Simulation summary

Calculations on Ni$_{2}$Mg$_{2}$Ge$_{3}$ (C2/m) with r2SCAN (remark: metallic, and in good metals electrons carry most of the heat) yield a B/G of 2.35, a longitudinal sound velocity of 5.16 km s⁻¹, a transverse acoustic velocity of 2.69 km s⁻¹, a Debye velocity of 3.01 km s⁻¹, a Θ$_{D}$ of 361 K and a κ$_{ph}$,min of 0.95 W m-1 K-1.
Calculations on GaCoMg$_{2}$Ba (P4/mmm) with r2SCAN yield a plasma energy ħω_p of 2.06 eV, a square root of the mean-square Fermi velocity of 3.55 ×10⁵ m/s, a λ × ρ$_{0}$ of 45.0 ×10⁻¹⁶ Ω m², a min. plasma freq. of 1.87 eV, a highest plasma frequency ω$_{p}$ in any direction of 2.39 eV and a resistivity–mean free path product along the best axis of 31.8 ×10⁻¹⁶ Ω m².
With r2SCAN, we obtain for Sn$_{2}$Ni$_{4}$Sc$_{3}$Si$_{2}$ (Immm) a reflectance trough wavelength of 650 nm and a dip reflectance of 48 %.
Calculations on Cr$_{2}$InKO$_{8}$ (R$\bar{3}$) with r2SCAN yield a Cr–O nearest-neighbor distance of 1.60 angstrom, an In–O nearest-neighbor distance of 2.15 angstrom and a K–O nearest-neighbor distance of 3.01 angstrom.